Q: What does DFT-LDA give for HfZr2SSe5 [No. 8] (remark: doubtful: it includes the strain energy of another functional's geometry)?
A: The alloy formation enthalpy from the P31m parent compounds Zr3SSe5 and Hf3SSe5 is 0.238 meV/atom.